First-principles data

We ran r2SCAN+rVV10 on a-(La2O3)0.353(HfO2)0.331(ZrO2)0.23(Sc2O3)0.086 (remark: a learned potential made the glass) and found that its density ρ is 6.54 g/cc.

We ran r2SCAN+rVV10 on amorphous In67Sn33 oxide (remark: a learned potential made the glass) and found that its harmonic cV at 100 K is 0.162 J/g·K, its harmonic cV at 150 K is 0.235 J/g·K, its harmonic cV at 200 K is 0.292 J/g·K, its harmonic cV at 250 K is 0.334 J/g·K, its harmonic cV at 300 K is 0.363 J/g·K and its harmonic cV at 400 K is 0.401 J/g·K.

We ran r2SCAN+rVV10 on a-Ga7Sb17Se76 (at.%) (remark: a learned potential made the glass) and found that its density ρ is 4.78 g/cc.

When a-SiO0.461N1.026 is calculated with r2SCAN+rVV10 (remark: a learned potential made the glass), the high-frequency dielectric constant ε∞ is 3.43 and the relative permittivity εr (static) is 6.78.